Computed values

MgPt2Si2 (magnesium platinum silicide) in C2/m was studied in DFT-HSE06 (remark: without LO-TO splitting), where its top optical phonon equals 434 cm⁻¹.

InSiTe3 in P-31m (-2.4% uniaxial strain along [1-100]) was studied in vdW-DF2 (remark: doubtful: the gap is so narrow that the bands may be crossed or inverted), where its calculated smallest direct gap equals 0.302 eV.